Simulation summary

formula & symmetry & theory & bulk modulus [GPa] \\
\hline
Re2S2SeTe & P3m1 & rVV10 & 52 \\
Al2Rh3Fe & P4/mmm & GGA-PBEsol & 216 \\
CuHf3 & P4/mmm & PET-OMat-S (machine-learned potential) & 115 \\
Sr2La2Ag2Se3S3 & Cm & PET-OMAD-S (machine-learned potential) & 40 \\